Computed values

[DFT-PBEsol] CdHgC2N4 [P-3m1], 3 + 3 superlattice (remark: doubtful): ε∞ (isotropic average) = 5.558, n∞ (orientational average) = 2.357
[DFT-r2SCAN] Rb2ZrBr6 [Fm-3m, no. 225] (remark: doubtful): conduction-band effective mass = 1.64 m_0
[DFT-HSE06] Cr4In [I4/m, no. 87] (remark: not the ground state; doubtful: it includes the strain energy of another functional's geometry): formation energy per atom = 1.13 eV/atom
[r2SCAN+rVV10] Pb2Hg2S3Se [R3m] (remark: doubtful: it includes the strain energy of another functional's geometry): formation energy per atom = -0.39 eV/atom
[BLYP] HfFeIr2Co2Ga2 [P-4m2, no. 115]: net spin moment = 0.49 μB per atom
[TM] Ni2CuSn [Amm2]: average DOS within approximately ±0.4 eV of the Fermi level = 0.582 states/eV per atom
[DFT-PBEsol] Rb2Pb2AsBi [P3m1, no. 156]: elastic tensor component C44 = 12.49 GPa, max. Γ phonon freq. (computed cell) = 157.5 cm^-1, median optical transition energy E_med = 2.011 eV, Hill-averaged Poisson ratio = 0.269, isotropic aggregate VP = 2.355 km/s, isotropic aggregate VS = 1.324 km/s
[vdW-DF2] HfCoB3 [Cmcm]: volume per atom = 9.6 Å^3/atom
[DFT-PBEsol] Ni2Cu [P-3m1, no. 164]: net spin moment = 0.29 μB per atom
[DFT-HSE06] cubic calcium titanium oxide [Pm-3m, no. 221]: median optical transition energy E_med = 8.392 eV
[DFT-HSE06] AuCuCoSn [Pmmm, no. 47]: average DOS within approximately ±0.4 eV of the Fermi level = 0.367 states/eV per atom
[DFT-HSE06] MgLaGa4 [F-43m, no. 216]: formation energy per atom = -0.31 eV/atom